First-principles data

Pb2NbSnO6 (I4/m)
functional: r2SCAN+rVV10
remark: doubtful: it includes the strain energy of another functional's geometry
formation energy per atom: -1.93 eV atom⁻¹

MnCd2S3 (I-4m2)
functional: PBE
remark: doubtful: it includes the strain energy of another functional's geometry
formation energy per atom: -0.68 eV atom⁻¹

Na6LiCuS4 (C2/m)
functional: PET-MAD-S 1.6 (machine-learned potential)
formation energy per atom: -1.17 eV atom⁻¹

Co3Pd (P-6m2, no. 187)
functional: MACE-MPA-0 (machine-learned potential)
formation energy per atom: 0.08 eV atom⁻¹

filled skutterudite SrOs4Sb12
functional: r2SCAN+D3(BJ)
formation energy per atom: -0.22 eV atom⁻¹

InGa2As3 (C2221, no. 20)
functional: MACE-MPA-0 (machine-learned potential)
formation energy per atom: -0.30 eV atom⁻¹

Ga2AlSb3 (P3m1, no. 156)
functional: PET-MAD-S 1.6+D3(BJ) (machine-learned potential)
formation energy per atom: -0.22 eV atom⁻¹

scandium thiophosphate (I-4, no. 82)
functional: TPSS
formation energy per atom: -0.80 eV atom⁻¹